Simulation summary

| Compound | Symmetry | Theory | Remark | Result |
|---|---|---|---|---|
| AlCdGaNa2Te8Zn3 | P1 | DFT (r2SCAN) | - | hole mass (harmonic mean over directions) 0.398 m_e; shear modulus (Hill average) 12.76 GPa; Young's modulus (Hill average) 34.29 GPa; Poisson's ratio (Hill average) 0.344; longitudinal speed of sound in a polycrystal 3.365 km/s |
| AsPSnZn | I2_12_12_1 | rev-vdW-DF2 | doubtful: the gap is so narrow that the bands may be inverted | hole mass (harmonic mean over directions) 0.067 m_e |
| Al2Cu2S2SeTe | P1 | r²SCAN+D3(BJ)-ATM | - | hole mass (harmonic mean over directions) 0.484 m_e; energy of mixing from Cu2Al2SeS3 and Cu2Al2Te3Se in the C2 structure 25.09 meV/atom |
| zinc metasilicate | Amm2 | DFT (r2SCAN) | doubtful | hole mass (harmonic mean over directions) 1.850 m_e |
| BGa4Sb5 | I-4m2 | MGGAC | - | hole mass (harmonic mean over directions) 0.158 m_e |
| BiCuO2 | C2/m | PBEsol+U | doubtful | hole mass (harmonic mean over directions) 2.396 m_e |
| GaB2NP2 | P3m1 | TASK | - | hole mass (harmonic mean over directions) 0.331 m_e |
| Cl5In3Na2 | C2/m | r²SCAN+SOC | - | hole mass (harmonic mean over directions) 0.769 m_e |
| LiOsSiTa | F-43m | WC | - | hole mass (harmonic mean over directions) 0.505 m_e; shear modulus (Hill average) 100.2 GPa; Young's modulus (Hill average) 259.5 GPa; elastic constant C11 290.7 GPa; elastic constant C12 171.7 GPa |
| K5LiO2Po | P4/mmm | LMBJ | doubtful | hole mass (harmonic mean over directions) 3.140 m_e |
| Mg2Pb4S5Se | Pmm2 | vdW-DF | doubtful | hole mass (harmonic mean over directions) 0.461 m_e |
| Zn2OSe | I-42d | DFT (r2SCAN) | - | hole mass (harmonic mean over directions) 0.417 m_e |
| Ba2PbS3 | P-3m1 | hybrid DFT (HSE06) | doubtful | hole mass (harmonic mean over directions) 0.543 m_e |
| AlNaSeSnTe3 | P1 | DFT (r2SCAN) | doubtful | hole mass (harmonic mean over directions) 1.130 m_e |
| N5Nb2Ta | Cmc2_1 | hybrid DFT (HSE06) | - | hole mass (harmonic mean over directions) 0.552 m_e; highest zone-centre vibration of the computed cell 875.9 cm⁻¹; energy of mixing from Ta3N5 and Nb3N5 in the Cmcm structure 2.926 meV/atom |
| CaCdO2 | Pnma | r²SCAN+D4 | - | hole mass (harmonic mean over directions) 1.458 m_e |
| MgPb2Se4Sn | P2/m | BLYP | - | hole mass (harmonic mean over directions) 0.106 m_e |
| AgInGeO4 | I-4 | hybrid DFT (HSE06) | doubtful | hole mass (harmonic mean over directions) 3.302 m_e |
| BeSiBiSb | Cc | SCAN+rVV10 | - | hole mass (harmonic mean over directions) 0.149 m_e; energy of mixing from BeSiSb2 and BeSiBi2 in the I-42d structure 1.093 meV/atom |
| AgCd2AlS4 | I-42m | DFT (r2SCAN) | - | hole mass (harmonic mean over directions) 1.339 m_e |
| LiLuS2 | I4_1/amd | DFT (PBEsol) | - | hole mass (harmonic mean over directions) 0.504 m_e; shear modulus (Hill average) 43.93 GPa; Young's modulus (Hill average) 106.8 GPa; elastic constant C11 176.7 GPa; elastic constant C12 30.77 GPa; elastic constant C13 24.82 GPa |
| AgKS2Zn | P2/c | DFT-LDA | - | hole mass (harmonic mean over directions) 0.484 m_e |
| HgYOSe | C2 | DFT (PBEsol) | doubtful | hole mass (harmonic mean over directions) 0.790 m_e |
| Ga6O12Sr4Te | I-43m | DFT (r2SCAN) | doubtful | hole mass (harmonic mean over directions) 6.017 m_e |
| AgAlSTe | I2_12_12_1 | DFT (PBEsol) | - | hole mass (harmonic mean over directions) 0.472 m_e |
| BiCaCdK2Sb | I2_12_12_1 | DFT (r2SCAN) | doubtful | hole mass (harmonic mean over directions) 0.310 m_e |
| InS4Tl7 | P3m1 | MS2 | - | hole mass (harmonic mean over directions) 0.502 m_e |
| Rb4Br3I | Cmmm | GAM | doubtful | hole mass (harmonic mean over directions) 1.714 m_e |
| B2BaSiTe6 | P1 | DFT (PBEsol) | doubtful | hole mass (harmonic mean over directions) 0.428 m_e |
| At2Cl | C2 | optB86b-vdW | doubtful | hole mass (harmonic mean over directions) 1.460 m_e |
| Ca2S3Sr | P-3m1 | OFR2 | - | hole mass (harmonic mean over directions) 0.524 m_e |
| BaFeO6Se | P312 | DFT (PBEsol) | doubtful: the gap is so narrow that the bands may be inverted | hole mass (harmonic mean over directions) 1.824 m_e |